## antifluorite K2S (111), slab thickness = 4.2 Å
HSE06@PBE results
E_vac − E_CBM: 1.08 eV